DFT results

| formula | symmetry | system | method | remark | electron effective mass [m_e] |
|---|---|---|---|---|---|
| Rb2PbCl4 | C2/m | - | GGA-PBEsol | - | 0.76 |
| Pb₄SSe₃ | Cmmm | - | r²SCAN | doubtful | 0.16 |
| BiLiOSe | P4/nmm | - | MGGAC | - | 0.28 |
| carbon dioxide phase III | - | at 0.5 gigapascals | HISS | - | 0.71 |
| Mg₂Cd₃Te₅ | R3m | - | LAK | - | 0.14 |
| AlMg₂SbN₄ | Pmn2₁ | -0.75% [001] uniaxial strain | GGA-PBEsol | - | 0.22 |
| C4H6Te2 | Fdd2 | - | HSE06+D3(BJ) | doubtful | 1.80 |
| C₁₂H₆N₂O₂S | P2₁/c | at 6 gigapascals | LDA | - | 2.99 |
| LiTiIrSi | F-43m | - | r²SCAN | - | 0.69 |
| rhombohedral S | R-3 | - | rev-vdW-DF2 | - | 0.80 |
| Li2AlGaSSe3 | P1 | - | AM05 | - | 0.28 |
| ScCa₃NP₂ | Immm | - | TASK | - | 0.36 |
| tetragonal caesium lead bromide | - | - | TASK | - | 0.27 |
| cubic TaBiBa₂O₆ | Fm3̄m | at 2.5 gigapascals | MVS | - | 0.91 |
| C₁₄H₂₂CuN₄ | P1̄ | at 1 gigapascals | HSE06+D3(BJ) | doubtful: the cell isn't fully relaxed | 4.11 |
| germanium disulphide (GeS₂) | P4₂/nmc | - | mTASK | - | 0.32 |